Calculated properties

At the PBEsol ΔSCF on r²SCAN+rVV10 geometries level, a surface Hf atom (bonded to 6 O, and to O of the adsorbate; 1.8 Å below the adsorbate-free surface's top heavy atom; one of 3 alike) beside intact adsorbed Ti(OMe)4 on hydroxylated m-HfO2(-111) with terminal and bridging OH coverages of 2.3 and 2.3 nm⁻² (adsorbed at an areal density of 0.76/nm²) (remark: its lab check passed, but had no case like this; its calibration, in a metal, may not carry over; a bond of the surface opens; less sure for a transition metal in a compound) shows a core-level Hf 4f7/2 binding energy (from the vacuum level of the adsorbate-free surface, calibrated to one measured line) of 21.14 eV.